Calculated properties

With PBE0-D3(BJ)//ωB97X-D3(BJ), we obtain for neutral loss of NH2 on electron ionization of gaseous ReO2(NH2) (products: ReO2⁺ + NH2 + 2 e⁻) (remark: not checked against measurements; a ground state's spin is unsure) a thermochemical threshold energy at 0 K of 13.86 eV. With B2GP-PLYP-D3(BJ)//ωB97X-D3(BJ), we obtain for the gas-phase dissociative ionization e⁻ + ScCl3(OH2) → ScCl3⁺ + H2O + 2 e⁻ (remark: not checked against measurements) a thermochemical threshold energy at 0 K of 12.22 eV. Calculations on the gas-phase dissociative electron attachment e⁻ + TaCl4(SMe) → TaCl4 + SMe⁻ with r2SCAN-D4//ωB97X-D3(BJ) (remark: not checked against measurements) yield a thermochemical threshold energy at 0 K of 1.10 eV. Calculations on the electron-induced fragmentation of a free Rh(O2CH)3 molecule into Rh(O2CH)2 + O2CH⁺ + 2e⁻ with the ion in a rearranged structure with B2GP-PLYP-D3(BJ)//ωB97X-D3(BJ) (remark: not checked against measurements) yield a thermochemical threshold energy at 0 K of 10.50 eV. Calculations on the gas-phase dissociative ionization e⁻ + GeCpMe3 → GeCpMe2⁺ + CH3 + 2 e⁻ with B2GP-PLYP-D3(BJ)//ωB97X-D3(BJ) (remark: not checked against measurements) yield a thermochemical threshold energy at 0 K of 9.05 eV. Calculations on the gas-phase dissociative electron attachment e⁻ + CF2=CFCH=CH2 → CH2CCFCF2 + H⁻ (parent molecule: 1,1,2-trifluoro-1,3-butadiene) with ωB97M-V//ωB97X-D3(BJ) (remark: not checked against measurements) yield a thermochemical threshold energy at 0 K of 3.69 eV. Calculations on the gas-phase dissociative electron attachment e⁻ + Te(SiH3)2 → Te(SiH3) + SiH3⁻ with CCSD(T)//ωB97X-D3(BJ) (remark: not checked against measurements) yield a thermochemical threshold energy at 0 K of 1.27 eV. With ωB97M-V//ωB97X-D3(BJ), we obtain for dissociative electron attachment to gas-phase PH3 yielding PH2⁻ + H (remark: not checked against measurements) a thermochemical threshold energy at 0 K of 2.28 eV. Calculations on the gas-phase dissociative ionization e⁻ + V(O)H2 → V(O)H⁺ + H + 2 e⁻ with B2GP-PLYP-D3(BJ)//ωB97X-D3(BJ) (remark: not checked against measurements) yield a thermochemical threshold energy at 0 K of 10.42 eV. Calculations on the gas-phase ion-pair formation e⁻ + SnHMe3 → SnHMe2⁺ + CH3⁻ + e⁻ with PBE0-D3(BJ)//ωB97X-D3(BJ) (remark: not checked against measurements) yield a thermochemical threshold energy at 0 K of 9.61 eV. With ωB97M-V//ωB97X-D3(BJ), we obtain for the gas-phase dipolar dissociation e⁻ + SnF → Sn⁺ + F⁻ + e⁻ (remark: not checked against measurements) a thermochemical threshold energy at 0 K of 8.63 eV. With B2GP-PLYP-D3(BJ)//ωB97X-D3(BJ), we obtain for the gas-phase dissociative ionization e⁻ + WOCl4(NHMe2) → WOCl3(NHMe2) + Cl⁺ + 2 e⁻ (remark: not checked against measurements) a thermochemical threshold energy at 0 K of 15.36 eV. With r2SCAN-D4//ωB97X-D3(BJ), we obtain for the gas-phase dissociative electron attachment e⁻ + InEt3 → InEt2 + C2H5⁻ (remark: not checked against measurements) a thermochemical threshold energy at 0 K of 2.56 eV. Calculations on the gas-phase dissociative ionization e⁻ + Sb(NMe2)2 → Sb(NMe2) + NMe2⁺ + 2 e⁻ with ωB97M-V//ωB97X-D3(BJ) (remark: not checked against measurements; a ground state's spin is unsure; the ion is taken intact, though it has a lower isomer) yield a thermochemical threshold energy at 0 K of 10.89 eV. With PBE0-D3(BJ)//ωB97X-D3(BJ), we obtain for the reaction AsHBr(g) + e⁻ → AsH⁺(g) + Br(g) + 2e⁻ (remark: not checked against measurements) a thermochemical threshold energy at 0 K of 12.32 eV. With r2SCAN-D4//ωB97X-D3(BJ), we obtain for the gas-phase dissociative electron attachment e⁻ + C2H5Br → C2H5⁻ + Br (parent molecule: bromoethane) (remark: not checked against measurements) a thermochemical threshold energy at 0 K of 3.26 eV. With B2GP-PLYP-D3(BJ)//ωB97X-D3(BJ), we obtain for the gas-phase ion-pair formation e⁻ + Ta(NEt)Cl3 → Ta(NEt)Cl2⁺ + Cl⁻ + e⁻ (remark: not checked against measurements) a thermochemical threshold energy at 0 K of 9.11 eV. Calculations on the gas-phase dissociative electron attachment e⁻ + Rh(Me-amd)(CO) → Rh(CO)⁻ + Me-amd (Me-amd: N,N'-dimethylacetamidinato) with PBE0-D3(BJ)//ωB97X-D3(BJ) (remark: not checked against measurements) yield a thermochemical threshold energy at 0 K of 1.93 eV. Calculations on the gas-phase dissociative electron attachment e⁻ + Mo(EtCp)(CO)2(NO) → Mo(CO)2(NO)⁻ + EtCp with B2GP-PLYP-D3(BJ)//ωB97X-D3(BJ) (remark: not checked against measurements) yield a thermochemical threshold energy at 0 K of 3.56 eV. Calculations on ion-pair dissociation of gaseous Te(CF3) into Te⁻ and CF3⁺ by electron impact with PBE0-D3(BJ)//ωB97X-D3(BJ) (remark: not checked against measurements) yield a thermochemical threshold energy at 0 K of 9.28 eV. With PBE0-D3(BJ)//ωB97X-D3(BJ), we obtain for the gas-phase dissociative electron attachment e⁻ + TiCl(OMe)3 → TiCl(OMe)2 + OCH3⁻ (remark: not checked against measurements) a thermochemical threshold energy at 0 K of 2.45 eV. With r2SCAN-D4//ωB97X-D3(BJ), we obtain for the gas-phase dissociative ionization e⁻ + AlMe2(acac) → AlMe(acac)⁺ + CH3 + 2 e⁻ (acac: acetylacetonato) (remark: not checked against measurements) a thermochemical threshold energy at 0 K of 8.48 eV. Calculations on the gas-phase dissociative ionization e⁻ + Ir(SiH3)(CO)3 → Ir(SiH3)(CO)2⁺ + CO + 2 e⁻ with ωB97M-V//ωB97X-D3(BJ) (remark: not checked against measurements) yield a thermochemical threshold energy at 0 K of 9.52 eV. With r2SCAN-D4//ωB97X-D3(BJ), we obtain for the gas-phase dissociative electron attachment e⁻ + RhCp(C2H4)2 → Rh(C2H4)2 + Cp⁻ (remark: not checked against measurements) a thermochemical threshold energy at 0 K of 1.76 eV. With ωB97M-V//ωB97X-D3(BJ), we obtain for dissociative electron attachment to gas-phase RhF2Cl yielding Cl⁻ and RhF2 (remark: not checked against measurements) a thermochemical threshold energy at 0 K of -1.74 eV. Calculations on dissociative electron attachment to gas-phase AlCl2Br yielding AlClBr⁻ + Cl with PBE0-D3(BJ)//ωB97X-D3(BJ) (remark: not checked against measurements) yield a thermochemical threshold energy at 0 K of 2.47 eV. With ωB97M-V//ωB97X-D3(BJ), we obtain for neutral loss of CO on electron ionization of gaseous RuI(CO)3 (products: RuI(CO)2⁺ + CO + 2 e⁻) (remark: not checked against measurements) a thermochemical threshold energy at 0 K of 9.64 eV. Calculations on the reaction MoO2(OH)(g) + e⁻ → MoO(OH)⁺(g) + O(g) + 2e⁻ with r2SCAN-D4//ωB97X-D3(BJ) (remark: not checked against measurements) yield a thermochemical threshold energy at 0 K of 14.60 eV. Calculations on the gas-phase dissociative ionization e⁻ + (SiMe2O)3 → C5H15O3Si3 (SMILES C[Si]1O[Si](C)(C)O[Si](C)(C)O1) + CH3⁺ + 2 e⁻ (parent molecule: hexamethylcyclotrisiloxane) with ωB97M-V//ωB97X-D3(BJ) (remark: not checked against measurements) yield a thermochemical threshold energy at 0 K of 13.91 eV. Calculations on the gas-phase dissociative electron attachment e⁻ + EtCHO → C2H5 + HCO⁻ (parent molecule: propanal) with ωB97M-V//ωB97X-D3(BJ) (remark: not checked against measurements) yield a thermochemical threshold energy at 0 K of 3.19 eV. Calculations on the gas-phase dissociative ionization e⁻ + Y(OMe) → Y + OCH3⁺ (rearranged) + 2 e⁻ with B2GP-PLYP-D3(BJ)//ωB97X-D3(BJ) (remark: not checked against measurements; an atom's spin-orbit lowering may be too small) yield a thermochemical threshold energy at 0 K of 12.44 eV. Calculations on the gas-phase dissociative electron attachment e⁻ + SiF3(Me-amd) → SiF3⁻ + Me-amd (Me-amd: N,N'-dimethylacetamidinato) with ωB97M-V//ωB97X-D3(BJ) (remark: not checked against measurements) yield a thermochemical threshold energy at 0 K of 2.25 eV.